Simulation summary

crystal & space group & functional & result \\
\hline
Mo₃Ag & Pm3̄n & PBEsol & DOS at EF 0.680 states/eV per atom \\
bcc Sb & - & PBE & DOS at EF 0.625 states/eV per atom; ⟨vF⟩ 13.92 10⁵ m/s \\